At the RPBE level, Hf diffusion in bulk hcp Ru (remark: the same calculation in r2SCAN missed its lab check) shows a ΔE_sub of Hf relative to the most stable Hf state there of 0.00 eV and an energy of the Hf–vacancy pair on the Ru lattice sites above the Hf ground-state configuration there of 2.34 eV.
At the HSE06 level, the (Ca_{Hf} + V_{O}) complex in monoclinic hafnium(IV) oxide (P21/c, monoclinic) (S = 1/2 center of charge -1 and roughly C1 symmetry, on the O site coordinated by 3 Hf at 2.08 Å on average) shows a sum of Ca atomic spin populations of 0.12 electrons, a sum of Hf atomic spin populations of 0.57 electrons and a sum of O atomic spin populations of 0.30 electrons.
According to HSE06 on r2SCAN+rVV10 geometries, La-substituted Zn0.67Mg0.33O in the rocksalt structure (cation-site occupancy: 8.33% La, 4.17% compensating vacancies) (relaxed lattice parameters and positions (zero stress), one Zn26Mg16La4O48 SQS, no configurational averaging) (remark: this method missed its lab check) has a computed electronic band gap (counting any defect levels) of 3.7 eV.
According to r2SCAN ΔSCF on r2SCAN+rVV10 geometries, an N atom (in C6H18N3Sn; bonded to 2 C and Sn, and to Ge of the surface; one of 2 alike) of the adsorbed product of the step Sn(NMe2)4 → Sn(NMe2)3* + NMe2* on bare Ge(100) p(2×2) surface with tilted dimers (adsorbate coverage of 0.78 per nm²) (remark: its lab check passed, but had no case like this; the product may have lower forms) has a binding energy E_b of the nitrogen 1s level with respect to the vacuum level of the surface without adsorbates (calibrated to one measured line) of 404.03 eV.
At the LAK on r2SCAN geometries level, an O atom (bonded to 1 In, 1 Ga and 1 Zn; 2.59 Å from the defect) at an O vacancy (charge +2; the missing O was bonded to 2 In, 1 Ga and 1 Zn; nearest metals Zn at 2.3 Å, Ga at 2.3 Å, In at 2.4 Å, In at 2.4 Å and Zn at 3.7 Å) in amorphous InGaZnO4 (cooled at 3 K/ps) (remark: such values missed their lab check; a learned potential made the glass) shows an oxygen-17 quadrupolar coupling C_Q of 4.79 MHz.
According to r2SCAN+rVV10, one H2 molecule in amorphous CaMgSi2O6 network (at one cell's bottleneck, in a ring of 2 Ca, 1 Mg, 4 Si and 7 O atoms, centred 1.47 Å from the nearest atom of the undisturbed glass, closest contact H to O 1.75 Å) (remark: a learned potential made the glass; bonds of the glass change) has a jump length across the barrier of 5.3 Å, a largest shift in position of a glass atom from before to after the hop of 0.1 Å, an E_m of that single hop from its higher-energy site (coarser settings) of 0.85 eV and an E_TS − E(deeper site) for that single hop at coarser settings of 1.15 eV.
According to DD-RSH-CAM, Cu_{Nb} in B-diniobium pentoxide (C2/c, monoclinic) (remark: a further charge may be stable; this method missed its lab check) has an upper limit of the stable charge-state range of 3 e and a lowest stable charge state of -3 e.
According to r2SCAN+rVV10 on rescaled r2SCAN geometries, the V_N–S complex in dititanium nitride (Ti2N) (P42/mnm, tetragonal) (S adjacent to 6 Ti, relative to the defect-free crystal and gas-phase S2, pure N as reservoir for the removed N) (remark: not checked against measurements) has a solution energy without ZPE correction of 1.81 eV and a dissolution energy with r2SCAN zero-point correction of 1.87 eV.
According to HSE06 on r2SCAN geometries, an O atom (bonded to 2 Ga and 1 Zn; 2.99 Å from the defect) at interstitial H (charge -1; as a hydroxyl; nearest metals Zn at 2.5 Å, Zn at 2.5 Å, Zn at 3.3 Å, Zn at 3.4 Å and Zn at 3.6 Å) in amorphous oxide of Ga and Zn in the atomic ratio 1:5 (remark: such values missed their lab check; a learned potential made the glass; it may ionize in a larger cell; metals trap two of the electrons, and in HSE06 such forms are almost never as stable as charge +1) has an oxygen-17 quadrupolar coupling C_Q of 5.85 MHz.
According to r²SCAN, an O atom (bonded to 2 In and 1 Zn; 3.92 Å from the defect) at interstitial H (charge +1; as a hydroxyl; nearest metals Zn at 2.4 Å, Zn at 2.4 Å, In at 2.5 Å, In at 2.6 Å and Ga at 2.7 Å) in amorphous In-Ga-Zn-O (In:Ga:Zn = 2:1:2) (remark: such values missed their lab check; a learned potential made the glass) has an oxygen-17 quadrupolar coupling C_Q of 4.74 MHz and an asymmetry η_Q of the quadrupole coupling tensor of 0.26.
At the r2SCAN on a learned potential's geometries level, an excess hydrogen atom in a-W2C (average over simulation cells) (remark: a learned potential made the glass; too high, as those sites weren't relaxed in DFT) shows a median site-energy offset above the most stable site, excluding it of 0.84 eV.
According to HSE06 on r2SCAN geometries, an O atom (bonded to 4 Zn; 3.45 Å from the defect) at an O vacancy (charge 0; the missing O was bonded to 1 Ga and 2 Zn; nearest metals Ga at 1.5 Å, Zn at 1.7 Å, Zn at 2.2 Å, Zn at 3.1 Å and Zn at 3.2 Å) in amorphous In-Ga-Zn-O (In:Ga:Zn = 1:1:4) (remark: such values missed their lab check; a learned potential made the glass; the sign means little, as η is near 1) has an oxygen-17 quadrupolar coupling C_Q of -1.32 MHz.
At the r²SCAN level, a Zn atom (bonded to 4 O; 2.75 Å from the defect) at interstitial H (charge -1; as a hydroxyl; nearest metals Ga at 2.4 Å, Ga at 2.5 Å, Zn at 2.8 Å, Ga at 2.9 Å and Ga at 3.0 Å) in amorphous Ga-Zn oxide (Ga:Zn = 5:1) (remark: not checked against measurements; a learned potential made the glass; metals trap two of the electrons; includes a lasting rearrangement of the glass; without the cell's charged background, about 0.2 eV higher per unit of positive charge; with the core hole its sign may differ) shows an initial-state chemical shift of the Zn 1s binding energy from its mean in the defect-free film of 0.07 eV and a defect-induced initial-state shift in the Zn 1s binding energy of the same atom of 0.17 eV.
According to r²SCAN, O-deficient, C-doped tetragonal Hf0.5Zr0.5O2 (P42/nmc) with 1.56% C on anion sites and 1.56% compensating vacancies on O sites (relaxed lattice parameters and positions (zero stress), one Hf16Zr16CO62 SQS, no configurational averaging) (remark: not checked against measurements) has a minimum pseudocubic lattice parameter of 5.093 Å, an intermediate axis length of the pseudocubic unit cell of 5.093 Å and a max(a_pc, b_pc, c_pc) of 5.193 Å.
According to ωB97M-V//ωB97X-D3(BJ), the gas-phase dissociation Y(vinyl)3 → Y(vinyl)2 + C2H3 (remark: not checked against measurements) has a bond cleavage energy at 0 K of 3.59 eV.
According to LAK with a full core hole on r2SCAN geometries, the mean spectrum of 8 random O atoms in amorphous oxide of In and Ga in the atomic ratio 1:2 (pristine, quenched model 4, 1 eV broadening, energies calibrated against the measured ZnO peak) (remark: not checked against measurements; a learned potential made the glass) has a height of the only peak in the O K-edge absorption cross-section of 1.01 Mb.